Simulation summary

[HSE06 ΔSCF on r²SCAN geometries] h-BN (P63/mmc), N on B's site, at the measured lattice, charge +2, atom: B with 3 N at 1.41 to 1.52 Å, 2.5 Å from the defect (remark: such values missed their lab check, which had only other elements): change in boron 1s binding energy from its perfect-crystal value = 2.76 eV